Calculated properties

rev-vdW-DF2 gives the band of the Al-O stretch of O bonded to Al, Ga and Zn (mixed with the Ga-O stretch of O bonded to Al, Ga and Zn; skeletal bend at Zn bonded to five O; one mode per cell) at the reacting site before the step AlMe2* → AlMe* + Me* (earlier: AlMe3 monomer dissociates at its bond to Me) on bare amorphous InGaZnO₄ (in-plane cell area of 1.2 nm²) (remark: not checked against measurements; one small patch, and a learned potential made the glass) an infrared intensity (per cell, field normal to the surface) of 32 km/mol.
GGA-PBEsol predicts that the band of the O-H stretch of hydrogen-bonded OH bonded to Si (one mode per cell) at the reacting site after the step O-H* + HfCp(NMe2)3 → O-Hf(NMe2)3* + CpH on Q³ α-cristobalite SiO₂(101) surface (4.9 SiOH nm⁻²) (in-plane cell area of 1.6 nm²) (remark: not checked against measurements; the product may have lower forms; rough, from few k-points) has an infrared intensity (per cell, summed over both in-plane directions) of 2500 km/mol.
r2SCAN+rVV10 gives the band of the Ru-C stretch of CH bonded to two C and Ru (mixed with the skeletal bend at CH bonded to two C and Ru; the lower in wavenumber of 2 such; 2 modes per cell) at the reacting site after the step RuCp2 → Ru(C5H5)* + C5H5* on clean Ru(0001) surface (in-plane cell area of 1.0 nm²) (remark: not checked against measurements; the product may have lower forms) an infrared intensity (per cell, field normal to the surface) of 0.0 km/mol.
rev-vdW-DF2 predicts that the band of the In-O stretch of O bonded to Hf and three In (mixed with the In-O stretch of O bonded to Hf and two In; symmetric Hf-Cl stretch of Cl bonded to Hf; one mode per cell) at the reacting site after the step HfCl4 → HfCl3* + Cl* on bare cubic bixbyite In₂O₃(111) (in-plane cell area of 1.8 nm²) (remark: not checked against measurements; the product may have lower forms; less sure, as it couples to atoms that were held) has an infrared intensity (per cell, field normal to the surface) of 14 km/mol.
r2SCAN+rVV10 gives the band of the Ge-O stretch of OH bonded to Ge (2 modes per cell) at the reacting site after the step O-H* + MoO2Cl2 → O-MoO2Cl* + HCl on Ge(100)-(2×1) surface made up of H–Ge–Ge–OH dimers with all OH groups on one side of the row (in-plane cell area of 1.3 nm²) (remark: not checked against measurements; the product may have lower forms) an infrared intensity (per cell, field normal to the surface) of 31 km/mol.
rev-vdW-DF2 predicts that the band of the C-H stretch of CH bonded to two C and Rh (the higher in wavenumber of 2 such; 4 modes per cell) at the reacting site after the step RuCp2 → Ru(C5H5)* + C5H5* on clean Rh(111) surface (in-plane cell area of 1.0 nm²) (remark: not checked against measurements; the product may have lower forms) has an infrared intensity (per cell, field normal to the surface) of 1.9 km/mol.
GGA-PBEsol predicts that the band of the bend of OH bonded to two Hf (the higher in wavenumber of 2 such; one mode per cell) at the reacting site before the step N-H* + SiMe3(NMe2) → N-SiMe3* + HNMe2 on aminated monoclinic HfO₂(001) bearing 3.8 μ-NH₂ and 3.8 μ-OH per nm² (in-plane cell area of 1.1 nm²) (remark: not checked against measurements) has an infrared intensity (per cell, field normal to the surface) of 0.1 km/mol.
r2SCAN+rVV10 predicts that the band of the antisymmetric Ru-C stretch of C bonded to O and Ru (mixed with the skeletal bend at Ru bonded to six C and O; rock of CH3 bonded to C; the lower in wavenumber of 2 such; one mode per cell) at the reacting site after the step Ru(dmbd)(CO)3 → Ru(dmbd)(CO)2* + CO (dmbd = 2,3-dimethylbutadiene) on hydroxylated α-Al₂O₃(0001) surface with 15.3 bridging OH groups per nm² (in-plane cell area of 1.4 nm²) (remark: not checked against measurements; the product may have lower forms) has an infrared intensity (per cell, field normal to the surface) of 0.2 km/mol.
r2SCAN+rVV10 gives the band of the twist of NH2 bonded to Hf and Si (mixed with the rock of NH2 bonded to Hf and Si; one mode per cell) at the reacting site after the step N-Hf(NH2)(NEtMe)2* + NH3 → N-Hf(NH2)2(NEtMe)* + HNEtMe (earlier: Hf(NEtMe)4 binds at N-H and loses NEtMe as HNEtMe, then NH3 replaces the grafted group's NEtMe with NH2, releasing HNEtMe) on (0001) surface of β-Si₃N₄ bearing 6.0 NH₂ and 6.0 NH per square nanometer (in-plane cell area of 1.5 nm²) (remark: not checked against measurements; the product may have lower forms) an infrared intensity (per cell, field normal to the surface) of 0.1 km/mol.
GGA-PBEsol predicts that the band of the skeletal bend at CH bonded to two C and Hf (mixed with the bend of CH bonded to two C and Hf; skeletal bend at Hf bonded to five C, two N and two Si; the higher in wavenumber of 2 such; one mode per cell) at the reacting site after the step HfCp(NMe2)3 → Hf(C5H5)(NMe2)2* + NMe2* on bare Si(100), with buckled dimers (p(2×2)) (1.2 nm² cell) (remark: not checked against measurements; the product may have lower forms; rough, from few k-points) has an infrared intensity (per cell, summed over both in-plane directions) of 17 km/mol.
r2SCAN+rVV10 gives the band of the bend of SH bonded to three Mo (the lower in wavenumber of 2 such; one mode per cell) at the reacting site after the step H2S → SH* + H* (H2S dissociates at a bond to H) on half a monolayer of O in threefold-hollow sites on Mo(110), 2×1 (in-plane cell area of 1.1 nm²) (remark: not checked against measurements; the product may have lower forms) an infrared intensity (per cell, field normal to the surface) of 0.0 km/mol.
r2SCAN+rVV10 predicts that the band of the symmetric C-H stretch of CH3 bonded to C (the lower in wavenumber of 2 such; one mode per cell) at the reacting site before the step ZnEt* → Zn* + Et* (earlier: ZnEt2 dissociates at its bond to Et) on clean Ir(111) surface (in-plane cell area of 1.0 nm²) (remark: not checked against measurements; noisy force constants) has an infrared intensity (per cell, field normal to the surface) of 0.0 km/mol.
r2SCAN+rVV10 predicts that the band of the bend of CH bonded to three C (mixed with the motion of the slab's own bonds; 8 modes per cell) at the reacting site after the step C-H* + Hf(NMe2)4 → C-Hf(NMe2)3* + HNMe2 on diamond C(111):H surface (one H per top-layer C) (in-plane cell area of 0.9 nm²) (remark: not checked against measurements; the product may have lower forms) has an infrared intensity (per cell, field normal to the surface) of 1.4 km/mol.